First-principles data

α-cristobalite SiO2(101) with 4.9 single silanols per nm², band of the wag of CH2 bonded to C and N (mixed with the umbrella of CH3 bonded to C; 4 modes per cell) at the reacting site after the step O-H* + Hf(NEt2)4 → O-Hf(NEt2)3* + HNEt2, 1.6 nm² cell by rev-vdW-DF2 (remark: not checked against measurements; the product may have lower forms) -> infrared band strength per cell for out-of-plane polarisation 19 km/mol